DFT results

* GaAlAs2 [Cm], (010) surface, 10.1 Å film: DFT-PBEsol mean distance to the nearest neighbour 2.447 Å, distance between the film's outermost nuclei 8.533 Å, shortest distance between two atoms 2.425 Å
* RuAl2Co(110) surface [Fm-3m, no. 225], 4.1-Å-thick slab: DFT-PBEsol mean distance to the nearest neighbour 2.500 Å, distance between the film's outermost nuclei 2.228 Å, shortest distance between two atoms 2.490 Å
* La2FeO2S2(010) surface [C2/m, no. 12], 5.8-Å-thick slab: DFT-PBEsol mean distance to the nearest neighbour 2.157 Å, distance between the film's outermost nuclei 4.070 Å, shortest distance between two atoms 1.902 Å
* HfWC, (11-20) film, ~8 Å thick, outermost Hf replaced by V: DFT-PBE mean distance to the nearest neighbour 2.093 Å, height between the outermost atoms 6.184 Å, distance from a replaced site to the nearest atom of the rest of the film 2.016 Å